At the DFT-r2SCAN level, crystalline WC on top of Al₂O₃, interfacial oxygen 2 nm⁻² (remark: a learned potential made the glass; this method failed its lab check) shows an effective work function (EWF) of 5.019 eV.